Bi1 Li1 (P4/mmm) was studied in r²SCAN+SOC + Boltzmann transport (remark: the same calculation in r2SCAN missed its lab check), where its electron mean free path at 295 K, as ρλ over the phonon-limited resistivity (along a) equals 7.02 nm, its electron mean free path at 295 K, as ρλ over the phonon-limited resistivity (along c) equals 5.32 nm, its current-weighted electron mean free path at 295 K (along a) equals 7.25 nm and its current-weighted electron mean free path at 295 K (along c) equals 5.98 nm.

Within r²SCAN + Boltzmann transport, B3 Ru2 (P63/mmc) (remark: this method missed its lab check) is found to have an electron mean free path at 295 K, as ρλ over the phonon-limited resistivity (along a) of 31.1 nm, an electron mean free path at 295 K, as ρλ over the phonon-limited resistivity (along c) of 23.5 nm, a current-weighted electron mean free path at 295 K (along a) of 34.3 nm and a current-weighted electron mean free path at 295 K (along c) of 25.9 nm.

Within r²SCAN + Boltzmann transport, Au3 Cd1 (Pm-3m) (remark: this method missed its lab check) is found to have an electron mean free path at 295 K, as ρλ over the phonon-limited resistivity of 14.2 nm and a current-weighted electron mean free path at 295 K of 14.7 nm.

Within r²SCAN+SOC + Boltzmann transport, Al5 Ni2 Zr1 (I4/mmm) (remark: the same calculation in r2SCAN missed its lab check) is found to have an electron mean free path at 295 K, as ρλ over the phonon-limited resistivity (along a) of 12.2 nm, an electron mean free path at 295 K, as ρλ over the phonon-limited resistivity (along c) of 13.5 nm, a current-weighted electron mean free path at 295 K (along a) of 14.0 nm and a current-weighted electron mean free path at 295 K (along c) of 14.5 nm.